Simulation summary

When LaAuAl6 [P4/mmm, #123] is calculated with PBEsol, the lowest optical phonon frequency at Γ (imaginary shown as negative) is 63.81 cm⁻¹. We ran PBEsol on Zn2GaAl [C2/m, #12] (P = 12 GPa) and found that its average volume per atom is 13.8 Å3/atom. We ran PBEsol on IrPS [Pmn21, #31] (remark: without LO-TO splitting) and found that its maximum zone-center phonon frequency (no LO-TO splitting) is 504 cm⁻¹. We ran r²SCAN on Ga2AlNP2 [Imm2, #44] (biaxially strained by -3% in the (001) plane) and found that its unit cell dimension a is 3.505 Å, its b is 3.561 Å, its cell length c is 15.55 Å, its theoretical density is 4.148 g/cc, its nearest-neighbor distance averaged over all atoms is 2.140 Å and its d_min(N–first shell) is 1.970 Å. When AlScN2 [C2/m, #12] (biaxially strained by -3% in the (100) plane) is calculated with r²SCAN-L, the computed VBM–CBM gap is 0.78 eV. When CaMg3 [P63/mmc] is calculated with r²SCAN, the formation energy per atom is -0.04 eV atom⁻¹. When HfIn2Sn [I-4m2] is calculated with PBEsol, the formation energy per atom is -0.15 eV atom⁻¹. When K2NaAgF6 [Fm-3m] is calculated with MS1 (remark: doubtful: a missing or small moment may come from starting with too little spin, or none), the density of states within about 0.2 eV of the Fermi energy is 0.914 states/eV per atom. We ran HSE06 on K4IClBr2 [I-4, #82] (biaxially strained by +2.25% in the (001) plane) and found that its computed E_g (direct) is 4.986 eV. When HfPtS3Te [P3m1] is calculated with rVV10, the average volume per atom is 23.1 Å3/atom. When Cd2SSe [R3m, #160] is calculated with r²SCAN, the unit cell dimension a is 4.244 Å, the cell length c is 20.83 Å, the theoretical density is 5.151 g/cc and the nearest-neighbor distance averaged over all atoms is 2.573 Å. We ran r²SCAN+D3(BJ) on YZnAsS [R-3m, #166] and found that its computed E_g (direct) is 0.591 eV.